Calculated properties

Calculations on C5H5I3GaN [P21/c] with r²SCAN+D3(BJ) yield an atomic volume of 19.2 Å3/atom. With DFT-PBEsol, we obtain for orthorhombic NiAg [Pmma] (spins ferromagnetic) an atomic volume of 13.5 Å3/atom.